Calculated properties

r²SCAN gives NaLaHgF6 (space group P3) an energy above the hull (EAH) of 0.0 meV per atom, an E_coh per atom of 4.39 eV/atom, a ρ of 6.53 g/cc and a ΔHf (incl. SOC) of -3.190 eV/atom.
r2SCAN+rVV10 predicts that monoclinic Tl2TeSe2 (space group C2/c) has an avg. Bader vol. (Tl) of 29.2 Å^3, an avg. Bader vol. (Te) of 34.1 Å^3 and an avg. Bader vol. (Se) of 28.5 Å^3.
r²SCAN gives trigonal Sr3YTi2O9 (space group P-3m1) an Y 4d orbital occupancy per atom of 1.3, a mean energy of the filled yttrium 4d states measured from the Fermi level of -2.61 eV, a Ti 3d orbital occupancy per atom of 2.0, a mean energy of the filled titanium 3d states measured from the Fermi level of -3.00 eV, an O 2p orbital occupancy per atom of 5.0 and a mean energy of the filled oxygen 2p states measured from the Fermi level of -1.91 eV.
r²SCAN gives cubic Sr2PtScO6 (space group Fm-3m) a saturation magnetisation μ_0M_s of 0.087 T and a P(EF) of -45 %.
r2SCAN shifted to the HSE06 gap predicts that monoclinic AlPO4·2H2O (space group P21/c) has an E_onset (direct absorption, α = 1/μm) of 8.63 eV, a computed absorption edge offset above Eg of 1.01 eV, an E_onset (direct absorption, α = 10/μm) of 9.39 eV, a direct absorption coefficient at 589 nm of 0.00 per μm and an ideal solar cell efficiency for a 0.5 μm thick absorber with direct absorption only of 0.0 %.
r2SCAN+rVV10 predicts that C6H6AgBF4N4 (space group Pc) has a nearest-neighbour N–H distance of 1.01 angstrom, a nearest-neighbour C–H distance of 1.08 angstrom, a nearest-neighbour C–N distance of 1.33 angstrom, a nearest-neighbour B–F distance of 1.39 angstrom, a C–C nearest-neighbor distance of 1.39 angstrom and a nearest-neighbour Ag–N distance of 2.11 angstrom.
r2SCAN+U predicts that orthorhombic Mn2O3(OH) (space group Pmc21) has a ΔHf of -1.75 eV/atom.
r²SCAN predicts that orthorhombic SrMgAg (space group Pnma) has a real permittivity ε′ at 633 nm of -14 and an imaginary dielectric function ε2(633 nm) of 11.